Calculated properties

## Ta3CrSe8, sheet
DFT-LDA results
magnetic moment: 0.12 μ_B/atom

## orthorhombic intermetallic Pd2Al (space group Pnma, orthorhombic), (010)-oriented surface, film thickness 6.2 Å
GGA-PBE results
N(E) within ~0.2 eV of E_F: 0.463 states/eV per atom